formula  space group  case  functional  remark  result
diffusion of the pair of substitutional Zn and a vacancy on Al sites in bulk CsCl-type IrAl  -  -  DFT-PBEsol  not checked against measurements  migration energy 2.53 eV
amorphous HfO2 on monolayer WSe2  -  Hf atom (bonded to 6 O at 2.01 to 2.18 Å; 2.2 Å from the defect's centre; 6.0 Å into the amorphous HfO2 from the interface) at an O vacancy (charge +2; 6.4 Å into the amorphous HfO2 from the interface) in a stack  r2SCAN ΔSCF on HSE06+D3(BJ) geometries  atoms' shifts narrowly missed their lab check; one small model of the interface; includes a wider rearrangement of the stack; an unsure alignment; atoms move off their sites; the defect has rebonded away from its first site; the frozen core made Hf's shifts 21% too large in test molecules  Hf 4f CLS vs. the same atom with the defect absent 0.39 eV
bimolecular gas-phase exchange VCl4 + SiH(CH3)3 → VHCl3 + SiCl(CH3)3  -  -  PBE0-D3(BJ)//ωB97X-D3(BJ)  not checked against measurements  reaction enthalpy ΔHr (298 K) 20.2 kJ/mol
gas-phase dissociative ionization e⁻ + ZrPh(OMe)3 → ZrPh(OMe)2⁺ (rearranged) + OCH3 + 2 e⁻  -  -  PBE0-D3(BJ)//ωB97X-D3(BJ)  not checked against measurements  0 K thermochemical threshold energy 10.45 eV
Re(0001) (clean surface)  -  ordered monolayer of the carboxylic acid C9H18O2 (R-COOH → RCOO* + ½ H2, R = octyl), 1-molecule cell, 3.81 molecules/nm²  optB88-vdW on rev-vdW-DF2 geometries  not checked against measurements  per-molecule reaction energy ΔEr (from the uncoated surface and gaseous reactant, ΔEr < 0 favorable) -2.38 eV
amorphous Ga-Zn oxide (Ga:Zn = 1:1)  -  O atom (bonded to 2 Ga and 1 Zn at 1.87 to 2.01 Å), defect-free, quenched sample 8  DFT-r2SCAN  such values missed their lab check; a learned potential made the glass  ¹⁷O quadrupolar coupling constant C_Q -3.03 MHz; ηQ 0.88
wurtzite beryllium oxide  P6_3mc, hexagonal  Br-for-O substitution  DFT-r2SCAN  may be far off, from a poor partition  net atomic charge of Br from Bader analysis, defect charge state +1 -0.86 e; net atomic charge of Br from Bader analysis, defect charge state 0 -0.87 e; net atomic charge of Br from Bader analysis, defect charge state -1 -0.88 e
a-GaZnO (Ga:Zn = 1:2)  -  Zn atom (bonded to 4 O; to 5 O without the defect; 3.87 Å from the defect) at interstitial H (charge -1; as a hydroxyl; nearest metals Zn at 2.3 Å, Zn at 2.4 Å, Zn at 2.6 Å, Zn at 2.7 Å and Ga at 3.0 Å)  DFT-r2SCAN  not checked against measurements; a learned potential made the glass; metals trap two of the electrons, and in HSE06 such forms are almost never as stable as charge +1; includes a lasting rearrangement of the glass; without the cell's charged background, about 0.2 eV higher per unit of positive charge; with the core hole its sign may differ  initial-state ΔBE(Zn 1s) vs. the Zn mean in the defect-free film 0.33 eV; change in the atom's initial-state Zn 1s binding energy on introducing the defect 0.29 eV
atomic H adsorbed on Ni/Si-terminated NiSi(111) precovered with 1.9 Me-amd per nm²  -  1.54 nm² cell, Me-amd: N,N'-dimethylacetamidinate  rev-vdW-DF2  this method missed its lab check on clean surfaces; the search may have missed a lower arrangement of the layer; the clean surface's cell may differ in width  E_ads − E_ads(clean surface), positive if weaker 0.06 eV
SiH2(GeH3)–OH + H3O⁺(aq) (Si–O acid hydrolysis, SiGe cluster model)  -  with 3 extra explicit water molecules and 1 M etchant, via an associative route  LC-ωPBE-D3(BJ)/SMD//B3LYP-D4  this method missed its lab check; probably too high, as the hydronium must stay beside the bond  G(reactant complex) − G(separated reactants) at 25 °C 31.9 kJ/mol; Gibbs free energy change for forming the intermediate adduct from the separated reactants at 25 °C 50.1 kJ/mol; relative free energy of the product complex (PC) at 25 °C, with the sum of the isolated reactants set to zero 30.1 kJ/mol
thermal ALD of ruthenium on a Ru(0001) surface from Ru(hfac)2(CO)2 (hfac = hexafluoroacetylacetonate) followed by NH3  -  doses: 10 Pa for 2 s then 100 Pa for 10 s, with 5 s purges, hfac: hexafluoroacetylacetonate  a mean-field microkinetic model on r2SCAN+rVV10//rev-vdW-DF2 (worse than guessing on published processes)  this model missed its lab check; the model has no sink for the precursor's carbon, so any that stays limits growth; no growth of Ru, with solid C favoured; that may be false, as this functional puts deposition too far uphill  net number of Ru atoms deposited per unit area per cycle at 100 °C 0.00 atoms/nm²; net number of Ru atoms deposited per unit area per cycle at 200 °C 0.00 atoms/nm²; net number of Ru atoms deposited per unit area per cycle at 300 °C 0.0082 atoms/nm²
H-covered Si0.5Ge0.5(100) surface (2×1, 1 H on each dimer atom)  -  etch step H2O2(g) → H2O (near the surface, with no covalent bond to it) + O (on a further Ge and its neighbour Si), with the surface's Ge-Si parted (the first reaction of H2O2 near the Si-Si back bond of (*GeH)(*Si)2SiH), near the site: one Si that starts bonded to Si at 2.35, Ge at 2.38, Ge at 2.40 and Ge at 2.41 Å, 1.22 nm² cell  r2SCAN+rVV10  a structure isn't fully relaxed; one random arrangement of the alloy  scissile O–O bond length in the transition-state geometry 1.74 Å; lower bound on the imaginary frequency of the transition state 385 cm^-1
Si–C bond cleavage by aqueous HF2⁻ in the low-k organosilicate cluster model Si(OH)3-CH3  -  with 2 extra explicit water molecules and 1 M etchant, via an associative route  ωB97M-V/SMD//B3LYP-D4  this method missed its lab check  G(reactant complex) − G(separated reactants) at 25 °C 6.0 kJ/mol; ΔG‡(TS1) vs. separated reactants (Si–F formation, 25 °C) 53.9 kJ/mol; Gibbs free energy change for forming the intermediate adduct from the separated reactants at 25 °C 42.7 kJ/mol; ΔG(isolated reactants → transition state 2) for Si–C cleavage accompanied by H transfer at 25 °C 149.6 kJ/mol; relative free energy of the product complex (PC) at 25 °C, with the sum of the isolated reactants set to zero -90.9 kJ/mol
gallium antimonide  F-43m, cubic  under uniaxial compression along [110], all other stress components relaxed  DFT-r2SCAN  -  strain energy at 12% compressive strain 145.4 meV/atom; strain energy at 14% compressive strain 201.8 meV/atom; strain energy at 14.6% compressive strain 221.4 meV/atom; strain energy at 16% compressive strain 263.4 meV/atom
In2O3 (amorphous)  -  O atom (bonded to 4 In at 2.04 to 2.38 Å), pristine structure from quench run 5  DFT-r2SCAN  such values missed their lab check; a learned potential made the glass  ¹⁷O quadrupolar coupling constant C_Q 3.55 MHz; ηQ 0.67
zinc-blende gallium arsenide  F-43m, cubic  As-on-Ga antisite adjacent to a B-for-Ga substitution, most favourable atomic arrangement for each defect charge  DFT-HSE06  -  (+1/0) charge transition level above the VBM at -1.5% hydrostatic volume change 0.746 eV; (+1/0) charge transition level above the VBM at +1.5% hydrostatic volume change 0.729 eV; defect level (+1/0) above Ev with -2% biaxial strain in the (001) plane, in the energetically preferred orientation 0.613 eV; defect level (+1/0) above Ev with +2% biaxial strain in the (001) plane, in the energetically preferred orientation 0.516 eV; ε(+1/0) − E_VBM for the lowest-energy orientation under [110] uniaxial stress at -1% strain 0.663 eV; ε(+1/0) − E_VBM for the lowest-energy orientation under [110] uniaxial stress at +1% strain 0.646 eV
otherwise H-covered Si(110)  -  reaction Ge2H6(g) → GeH3* + GeH3* (dissociative adsorption) at two top atoms that face each other across a trough (bare Si and bare Si), 1.25 nm² cell  RPBE//r2SCAN+rVV10  not checked against measurements  E_ads of the unreacted molecule (negative = bound) 0.24 eV; energy of the product relative to the separated reactants -1.52 eV
Al on Si's site near the interface of nitrided SiO2 on the polar faces of 4H-SiC  -  depth 0.5 Å into 4H-SiC measured from interface 1, the (0001) Si face of 4H-SiC facing nitrided SiO2  DFT-HSE06  one site in one model; shallow levels aren't counted  stable charge state in the p-type limit (EF at the top of the 4H-SiC valence band) 0.00 e; stable defect charge in the n-type limit (EF = E_CBM) of 4H-SiC -1 e
a-GaZnO (Ga:Zn = 1:5)  -  metal with a share of the trapped electrons at interstitial H (charge -1; with two electrons trapped on metals)  r2SCAN ΔSCF  not checked against measurements; a learned potential made the glass; without the cell's charged background, about 0.2 eV higher per unit of positive charge; most sites may ionize in a larger cell; most sites include a lasting rearrangement of the glass; most sites are probably less stable than at charge +1  average Zn 2p binding energy shift for 42 sites occupied by Zn, with respect to the Zn average in the defect-free film -0.13 eV; Zn 2p binding energy minus its mean value in the defect-free film (minimum over 42 Zn sites) -0.86 eV; shift in Zn 2p core-electron binding energy (ΔCEBE) from the Zn average of the film without defects, maximum of 42 zinc sites 0.62 eV; mean shift in Zn 2p core-electron binding energy (ΔCEBE) across the 9 sites whose first coordination shell is 2 O, measured from the Zn average in the defect-free film 0.05 eV; mean shift in Zn 2p core-electron binding energy (ΔCEBE) across the 33 sites whose first coordination shell is 3 O, measured from the Zn average in the defect-free film -0.18 eV
a Ge dangling bond (backed by three Ge) near the interface of SiO2 on Ge(001)  -  1.0 Å into the Ge from interface 2, Fermi level at the VBM of Ge, against H2 molecules  DFT-HSE06  one site in one model; not checked against measurements  formation energy of the charge state +1 defect from the hydrogen-passivated site 1.28 eV; formation energy of the charge state 0 defect from the hydrogen-passivated site 0.83 eV; formation energy of the charge state -1 defect from the hydrogen-passivated site 0.76 eV
rhombohedral perovskite LAO  -  Bi-for-La substitution  DFT-r2SCAN  -  net atomic charge of Bi from Bader analysis, defect charge state 0 1.97 e; net atomic charge of Bi from Bader analysis, defect charge state -1 1.42 e
(101)-oriented alpha-cristobalite SiO2 with a silanol number of 4.9 OH/nm2 (all single silanols)  -  reaction La-O-H* + ZnEt2 → La-O-ZnEt* + C2H6 (next cycle's ligand exchange; following O-H* + LaCp3 → O-La(C5H5)2* + CpH and then O-La(C5H5)2* + H2O → O-La(C5H5)(OH)* + CpH and then O-La(C5H5)(OH)* + H2O → O-La(OH)2* + CpH; the grafted La is bonded to two O and two OH of the surface), periodic cell with a 1.63 nm² cross section  r2SCAN+rVV10  the starting surface has a lower form; charges from the smooth valence density  transition-state Bader charge of the reacting oxygen atom -1.32 e; transition-state Bader charge of the reacting hydrogen atom 0.48 e; transition-state Bader charge of the reacting zinc atom 0.93 e; transition-state Bader charge of the reacting carbon atom -0.34 e
SiO2/Al0.25Ga0.75N stack with interfaces on the polar Al0.25Ga0.75N faces  -  O atom (bonded to 1 Si at 1.64 Å and 2 Ga at 1.95 to 2.10 Å; 2.1 Å from the defect's centre; 0.6 Å into the amorphous SiO2 from the interface at the metal face (0001) of Al0.25Ga0.75N) at a Ga dangling bond (backed by three N) (charge +1; 0.7 Å into the Al0.25Ga0.75N from the interface at the metal face (0001) of Al0.25Ga0.75N) in a stack  DFT-HSE06  one small model of the interface  O IAO charge (ground state) -0.81 e
transition state of the gas-phase reaction Hf(CH3O)(MeCp)2(CH3) + cyclo[CH2SiH2CH2SiH2] → Hf(CH2SiH2CH2SiH2OCH3)(MeCp)2(CH3)  -  singlet path; second reactant: a molecular model of a carbosilane ring of two Si; surface modeled: a low-k organosilicate  ωB97X-D3(BJ)  -  abs(ν_imag) 37 cm^-1; Hf–H bond length (additional bond between the reactants) 2.30 Å; Hf-H MBO (additional reactant–reactant bond) 0.12; sum of Hirshfeld charges on the atoms of the first reactant 0.20 e